Computed values

| Compound | Space group | Functional | Result |
|---|---|---|---|
| Ir₂CrGe | I4/mmm | r2SCAN | Ge quadrupolar coupling constant CQ (absolute value) 5.02 MHz; Ge NQR frequency ν_NQR (highest line) 0.837 MHz |
| BaZrF₆ | R3̄ | r2SCAN | Zr quadrupolar coupling constant CQ (absolute value) 31.4 MHz; Zr NQR frequency ν_NQR (highest line) 9.43 MHz; F-site Vzz -2.70 ×10²¹ V/m²; EFG asymmetry (F) 0.77 |
| LiCu₂BP₂O₈(OH)₂ | P2₁2₁2₁ | r2SCAN+U | B quadrupolar coupling constant CQ (absolute value) 0.205 MHz; B NQR frequency ν_NQR (highest line) 0.107 MHz |
| ordered Hf₀.₅Ti₀.₅O₂ | I4₁md | r2SCAN | Ti quadrupolar coupling constant CQ (absolute value) 20.5 MHz; Ti NQR frequency ν_NQR (highest line) 4.17 MHz |
| Ba2RuO3 | Immm | r2SCAN | Ru quadrupolar coupling constant CQ (absolute value) 130 MHz; Ru NQR frequency ν_NQR (highest line) 38.4 MHz |
| Mo₂GeB | P6₃/mmc | r2SCAN | Ge quadrupolar coupling constant CQ (absolute value) 48.4 MHz; Ge NQR frequency ν_NQR (highest line) 8.07 MHz; B-site Vzz 0.00 ×10²¹ V/m² |
| Ca2MgRh2 | P4/mbm | r2SCAN | Mg quadrupolar coupling constant CQ (absolute value) 14.4 MHz; Mg NQR frequency ν_NQR (highest line) 4.31 MHz; Rh-site Vzz -5.53 ×10²¹ V/m²; EFG asymmetry (Rh) 0.83 |
| K₂NaCrO₄ | I4̄ | r2SCAN+U | Cr quadrupolar coupling constant CQ (absolute value) 27.9 MHz; Cr NQR frequency ν_NQR (highest line) 14.0 MHz; O-site Vzz 3.97 ×10²¹ V/m²; EFG asymmetry (O) 0.69; O quadrupolar coupling constant CQ (absolute value) 2.46 MHz; O NQR frequency ν_NQR (highest line) 0.685 MHz |
| La3Co2 | R-3c | r2SCAN | Co quadrupolar coupling constant CQ (absolute value) 38.6 MHz; Co NQR frequency ν_NQR (highest line) 8.27 MHz |
| C₃₆H₂₆Cl₂N₂O₈ | P1̄ | r2SCAN+rVV10 | Cl quadrupolar coupling constant CQ (absolute value) 68.2 MHz; Cl NQR frequency ν_NQR (highest line) 34.2 MHz |
| ScNiSb | P6₃/mmc | r2SCAN | Sb quadrupolar coupling constant CQ (absolute value) 66.2 MHz; Sb NQR frequency ν_NQR (highest line) 19.9 MHz |
| AlCm₃TiS₇ | P6₃ | r2SCAN | Ti quadrupolar coupling constant CQ (absolute value) 14.3 MHz; Ti NQR frequency ν_NQR (highest line) 2.96 MHz |
| Cs₂Li₂SnBr₆ | C2/m | r2SCAN+rVV10 | Li quadrupolar coupling constant CQ (absolute value) 0.226 MHz; Li NQR frequency ν_NQR (highest line) 0.113 MHz; Sn-site Vzz 3.09 ×10²¹ V/m²; EFG asymmetry (Sn) 0.60 |
| CuC₁₀O₂N₂H₈S₂ | P1̄ | r2SCAN+rVV10 | Cu quadrupolar coupling constant CQ (absolute value) 37.5 MHz; Cu NQR frequency ν_NQR (highest line) 20.9 MHz; O-site Vzz 25.3 ×10²¹ V/m²; EFG asymmetry (O) 0.10; O quadrupolar coupling constant CQ (absolute value) 15.7 MHz; O NQR frequency ν_NQR (highest line) 4.69 MHz |
| LiBaAlBi₂ | I4̄m2 | r2SCAN+rVV10 | Ba quadrupolar coupling constant CQ (absolute value) 2.66 MHz; Ba NQR frequency ν_NQR (highest line) 1.33 MHz; Al-site Vzz 0.39 ×10²¹ V/m²; EFG asymmetry (Al) 0.00; Al quadrupolar coupling constant CQ (absolute value) 1.37 MHz; Al NQR frequency ν_NQR (highest line) 0.411 MHz |
| ScCoIr | Imma | r2SCAN | Co quadrupolar coupling constant CQ (absolute value) 45.0 MHz; Co NQR frequency ν_NQR (highest line) 9.10 MHz |
| CaMgAuGa | Cmc2₁ | r2SCAN | Mg quadrupolar coupling constant CQ (absolute value) 4.75 MHz; Mg NQR frequency ν_NQR (highest line) 1.38 MHz; Ga-site Vzz -2.80 ×10²¹ V/m²; EFG asymmetry (Ga) 0.75; Ga quadrupolar coupling constant CQ (absolute value) 11.6 MHz; Ga NQR frequency ν_NQR (highest line) 6.30 MHz |
| C₇H₇KO₆S | P1̄ | r2SCAN+rVV10 | S quadrupolar coupling constant CQ (absolute value) 2.12 MHz; S NQR frequency ν_NQR (highest line) 1.21 MHz |
| HfNiGe | Pnma | r2SCAN | Ni quadrupolar coupling constant CQ (absolute value) 7.82 MHz; Ni NQR frequency ν_NQR (highest line) 4.44 MHz; Ge-site Vzz 6.23 ×10²¹ V/m²; EFG asymmetry (Ge) 0.01; Ge quadrupolar coupling constant CQ (absolute value) 29.5 MHz; Ge NQR frequency ν_NQR (highest line) 4.92 MHz |
| Zr₂MnPd₉ | P4/mmm | r2SCAN | Mn quadrupolar coupling constant CQ (absolute value) 3.84 MHz; Mn NQR frequency ν_NQR (highest line) 1.15 MHz |
| Ca₂RuB₁₀ | Pbam | r2SCAN | Ru quadrupolar coupling constant CQ (absolute value) 250 MHz; Ru NQR frequency ν_NQR (highest line) 73.9 MHz |
| CaScBi | P4/nmm | r2SCAN+rVV10 | Sc quadrupolar coupling constant CQ (absolute value) 9.30 MHz; Sc NQR frequency ν_NQR (highest line) 1.96 MHz; Bi-site Vzz 10.2 ×10²¹ V/m²; EFG asymmetry (Bi) 0.00; Bi quadrupolar coupling constant CQ (absolute value) 104 MHz; Bi NQR frequency ν_NQR (highest line) 17.4 MHz |
| V₂PtN | R3̄m | r2SCAN | N quadrupolar coupling constant CQ (absolute value) 0.028 MHz; N NQR frequency ν_NQR (highest line) 0.021 MHz |
| Ba₂CuZn₃Ge₄ | P4̄m2 | r2SCAN | Cu quadrupolar coupling constant CQ (absolute value) 2.30 MHz; Cu NQR frequency ν_NQR (highest line) 1.15 MHz |